Simulation summary

With r2SCAN meta-GGA, we obtain for Li2O (P42/mnm) a per-axis rms displacement of Li atoms from equilibrium at 298 K of 0.111 Å and a per-axis rms displacement of O atoms from equilibrium at 298 K of 0.090 Å.
Calculations on MnSiO3 (Pbcn) with r2SCAN+U yield a per-axis rms displacement of Mn atoms from equilibrium at 298 K of 0.089 Å, a per-axis rms displacement of Si atoms from equilibrium at 298 K of 0.073 Å and a per-axis rms displacement of O atoms from equilibrium at 298 K of 0.099 Å.
Calculations on CaZnFe(AsO$_{4}$)$_{2}$(O$_{2}$) (P-1) with r2SCAN+U yield a per-axis rms displacement of Ca atoms from equilibrium at 298 K of 0.122 Å, a per-axis rms displacement of Zn atoms from equilibrium at 298 K of 0.098 Å, a per-axis rms displacement of Fe atoms from equilibrium at 298 K of 0.083 Å, a per-axis rms displacement of As atoms from equilibrium at 298 K of 0.076 Å and a per-axis rms displacement of O atoms from equilibrium at 298 K of 0.099 Å.
With r2SCAN meta-GGA, we obtain for fcc platinum a per-axis rms displacement of Pt atoms from equilibrium at 298 K of 0.075 Å.
With r2SCAN meta-GGA, we obtain for Ta$_{3}$SiC (Cmcm) a per-axis rms displacement of Ta atoms from equilibrium at 298 K of 0.052 Å, a per-axis rms displacement of Si atoms from equilibrium at 298 K of 0.059 Å and a per-axis rms displacement of C atoms from equilibrium at 298 K of 0.059 Å.
Calculations on Li$_{6}$TeO$_{6}$ (lithium orthotellurate) (R-3) with r2SCAN meta-GGA yield a per-axis rms displacement of Li atoms from equilibrium at 298 K of 0.117 Å, a per-axis rms displacement of Te atoms from equilibrium at 298 K of 0.061 Å and a per-axis rms displacement of O atoms from equilibrium at 298 K of 0.086 Å.
Calculations on melilite-type Y$_{2}$Be$_{2}$GeO$_{7}$ with r2SCAN meta-GGA yield a per-axis rms displacement of Y atoms from equilibrium at 298 K of 0.065 Å, a per-axis rms displacement of Be atoms from equilibrium at 298 K of 0.070 Å, a per-axis rms displacement of Ge atoms from equilibrium at 298 K of 0.057 Å and a per-axis rms displacement of O atoms from equilibrium at 298 K of 0.075 Å.
With r2SCAN meta-GGA, we obtain for Na2UTeO7 (Ama2) a per-axis rms displacement of Na atoms from equilibrium at 298 K of 0.142 Å, a per-axis rms displacement of U atoms from equilibrium at 298 K of 0.069 Å, a per-axis rms displacement of Te atoms from equilibrium at 298 K of 0.061 Å and a per-axis rms displacement of O atoms from equilibrium at 298 K of 0.101 Å.
With r2SCAN meta-GGA, we obtain for Hf2Al (I4/mcm) a per-axis rms displacement of Hf atoms from equilibrium at 298 K of 0.075 Å and a per-axis rms displacement of Al atoms from equilibrium at 298 K of 0.075 Å.
Calculations on face-centered cubic gold with r2SCAN meta-GGA yield a per-axis rms displacement of Au atoms from equilibrium at 298 K of 0.107 Å.
Calculations on Sb$_{4}$Se$_{3}$ (R-3m) with r2SCAN+rVV10 yield a per-axis rms displacement of Sb atoms from equilibrium at 298 K of 0.135 Å and a per-axis rms displacement of Se atoms from equilibrium at 298 K of 0.119 Å.
Calculations on RbSeF$_{5}$ (Pnma) with r2SCAN meta-GGA yield a per-axis rms displacement of Rb atoms from equilibrium at 298 K of 0.174 Å, a per-axis rms displacement of Se atoms from equilibrium at 298 K of 0.146 Å and a per-axis rms displacement of F atoms from equilibrium at 298 K of 0.192 Å.